Simulation summary

Pd₅CuAs (space group P4/mmm), Ge_As, 1 of 4 replaced; SevenNet-l3i5 (machine-learned potential); substitution energy -0.06 eV
Y₃Si₂ (space group P4/mbm), Al_Si, dopant: Al, 25%; WC; electronic DOS in a window of about ±0.4 eV centered on the Fermi energy 0.878 states/eV per atom
Ta₈Ru (space group I4/mmm); DFT (PBEsol); wavenumber of the lowest-lying optical phonon at the Brillouin zone centre (negative if imaginary) 91.96 cm⁻¹
YPo (001) surface (space group Fm3̄m), 9.4 Å thick layer; DFT (r2SCAN) (remark: doubtful); electron work function 2.80 eV
CsKZnSn (010) surface (space group Ama2), 12.3 Å thick layer; DFT (LDA) (remark: doubtful: it includes the strain energy of another functional's geometry); surface energy per unit area 0.42 J/m^2
CrB-type NiB, O_B, dopant: O, 25%; rMS-RPBEl; electronic DOS in a window of about ±0.4 eV centered on the Fermi energy 0.483 states/eV per atom
ilmenite-type ZnGeO₃, Fe_Ge, 1 of 8 replaced; mBEEF (remark: doubtful: it includes the strain energy of another functional's geometry); substitution energy 1.64 eV
PbSe (space group P63/mmc), (11-20) surface, 8.4 Å film; DFT (PBEsol); surface energy per unit area 0.34 J/m^2
wolframite-type GaTaO₄, Se_Ga, 1 of 4 replaced; DFT (PBEsol); total magnetic moment per cell 1 μB
ZrTiN2 (space group P4mm), neutral Zr-on-Ti antisite (site 3 of 3), 48-atom cell; DFT (PBEsol); electronic DOS in a window of about ±0.4 eV centered on the Fermi energy 0.385 states/eV per atom
Sn₄SbAs₂ (space group I4̄2m); PET-OMat-S (machine-learned potential); formation enthalpy 0.00 eV/atom
Hf4S4SeTe3 (space group P3m1), Nb substituting for Hf (next to 3 S and 3 Se), 1 in 12; MS1 (remark: doubtful: it includes the strain energy of another functional's geometry); substitution energy 2.40 eV
SrNiSiN (space group P4/nmm); DFT (r2SCAN); calculated VBM–CBM gap 0.00 eV
Ta3NbW8 (space group P3m1), neutral Nb-on-Ta antisite (next to 8 W), 36-atom cell, from the pure elements; mBEEF (remark: doubtful: it includes the strain energy of another functional's geometry); defect formation energy 0.07 eV
Zr₄CoAg (space group P4/mcc); DFT (PBEsol); calculated energy gap between occupied and unoccupied states 0.000 eV
LiNbO3-type LiTaO₃, Sc_Ta, 1 of 14 replaced; PBEsol+U; total magnetic moment per cell 2 μB; largest local spin magnetic moment μ_spin 0.530 μB
TaNb2 (space group I4/mmm), (001) surface, 9.8 Å film; HISS+SOC; calculated VBM–CBM gap 0.00 eV
Si6C5Ge (space group Pm); hybrid DFT (HSE06); electronic DOS in a window of about ±0.4 eV centered on the Fermi energy 0.070 states/eV per atom
ordered Ba₀.₇₅Sr₀.₂₅SbH (space group P1); DFT (PBEsol); volumetric mass density 5.140 g/cm3; average distance from each atom to its closest neighbor 2.232 Å; lattice constant a 5.380 Å; unit cell dimension b 8.339 Å; length of lattice vector c 8.349 Å; avg. distance from Ba to its 2 NNs 3.013 Å
Ga₆PAs₂Sb₃ (space group Cm), neutral Sbᵢ, 36-atom supercell, referenced to the pure elements; r2SCAN+SOC (remark: doubtful: it includes the strain energy of another functional's geometry); defect formation energy 3.64 eV
bcc Ta (001) surface, 11.5 Å thick layer; DFT (r2SCAN); surface energy per unit area 2.71 J/m^2; vs observed: Ta (Im-3m): mean surface energy = 2.5 J/m² (solid at melting point)
CaMgScIn (space group F-43m), Ag substituting for Mg, 1 in 8; PET-OMat-S (machine-learned potential); substitution energy -0.52 eV
V2Mo3Cr4 (space group P-3m1); DFT (PBEsol); elastic stiffness c33 369.1 GPa; elastic stiffness c44 133.7 GPa; Poisson's ratio (Voigt–Reuss–Hill average) 0.318; longitudinal sound velocity v_l (polycrystalline) 6.897 km/s; v_t (polycrystal) 3.566 km/s; Debye temperature (elastic) 506.1 K
KLaS₂ (112̄0) surface (space group R3̄m), 12.7 Å thick layer; HISS+SOC; calculated minimum vertical band gap 3.619 eV